Computed values

Formula & Symmetry & Functional & Result \\
\hline
Ga2Ir2MgY & No. 164 & DFT-r2SCAN & elastic constant (C11) 254 GPa; elastic constant (C12) 110 GPa; elastic constant (C13) 66.5 GPa; elastic constant (C33) 148 GPa; elastic constant (C44) 61.0 GPa; elastic constant (C14) 27.1 GPa \\
AlZn2Mn & No. 123 & DFT-r2SCAN & elastic constant (C11) 164 GPa; elastic constant (C12) 74.7 GPa; elastic constant (C13) 71.4 GPa; elastic constant (C33) 173 GPa; elastic constant (C44) 82.5 GPa; elastic constant (C66) 84.8 GPa \\
CsCl-type MgTm & - & DFT-r2SCAN & elastic constant (C11) 61.7 GPa; elastic constant (C12) 39.3 GPa; elastic constant (C44) 49.8 GPa \\
Ir2NiGe & Fmmm & DFT-r2SCAN & elastic constant (C11) 310 GPa; elastic constant (C12) 237 GPa; elastic constant (C13) 194 GPa; elastic constant (C22) 396 GPa; elastic constant (C23) 224 GPa; elastic constant (C33) 408 GPa \\
PbCu4(AsO4)3 & P-1 & DFT-r2SCAN & elastic constant (C24) 10.9 GPa; elastic constant (C25) -7.3 GPa; elastic constant (C26) -2.9 GPa; elastic constant (C34) 1.3 GPa; elastic constant (C35) -20.6 GPa; elastic constant (C36) -5.6 GPa \\
Cu3CoLa2 & No. 25 & DFT-r2SCAN & elastic constant (C11) 83.0 GPa; elastic constant (C12) 49.8 GPa; elastic constant (C13) 53.7 GPa; elastic constant (C22) 106 GPa; elastic constant (C23) 72.5 GPa; elastic constant (C33) 112 GPa \\
ZnCo2Nb2 & No. 127 & DFT-r2SCAN & elastic constant (C11) 244 GPa; elastic constant (C12) 142 GPa; elastic constant (C13) 126 GPa; elastic constant (C33) 288 GPa; elastic constant (C44) 86.3 GPa; elastic constant (C66) 100 GPa \\
Cr7Se8 & C2/m & DFT-r2SCAN & elastic constant (C44) 30.2 GPa; elastic constant (C55) 28.9 GPa; elastic constant (C66) 30.9 GPa; elastic constant (C15) -0.8 GPa; elastic constant (C25) -3.3 GPa; elastic constant (C35) 1.9 GPa \\
Al2Th & No. 227 & DFT-r2SCAN & elastic constant (C11) 187 GPa; elastic constant (C12) 34.9 GPa; elastic constant (C44) 48.6 GPa \\
CuRh2V & No. 59 & DFT-r2SCAN & elastic constant (C44) 99.1 GPa; elastic constant (C55) 5.9 GPa; elastic constant (C66) 97.1 GPa \\
Al2Rh3Hf & No. 123 & DFT-r2SCAN & elastic constant (C11) 374 GPa; elastic constant (C12) 85.6 GPa; elastic constant (C13) 151 GPa; elastic constant (C33) 329 GPa; elastic constant (C44) 89.7 GPa; elastic constant (C66) 82.3 GPa \\
Sr4Ca3Zn2 & C2/m & DFT-r2SCAN & elastic constant (C44) 3.8 GPa; elastic constant (C55) 6.1 GPa; elastic constant (C66) 14.1 GPa; elastic constant (C15) -0.1 GPa; elastic constant (C25) 0.0 GPa; elastic constant (C35) 1.6 GPa \\